Simulation summary

r2SCAN ΔSCF on r2SCAN+rVV10 geometries gives a surface Hf atom (bonded to 6 O, and to N of the adsorbate; 1.5 Å below the adsorbate-free surface's top heavy atom; one of 2 alike) beside intact adsorbed W(NtBu)2(NMe2)2 on HfO2(-111) (monoclinic, hydroxylated, 2.3 terminal OH nm⁻² + 2.3 bridging OH nm⁻²) (coverage 0.57 per nm²) (remark: its lab check passed, but had no case like this; at best metastable, as a reacted form is lower; less sure for a transition metal in a compound) a Hf 4f7/2 core-level shift with respect to the substrate line of -0.06 eV, an initial-state Hf 4f7/2 chemical shift referenced to the substrate signal of -0.05 eV and a final-state contribution to the Hf 4f7/2 core-level shift relative to the substrate peak of -0.01 eV.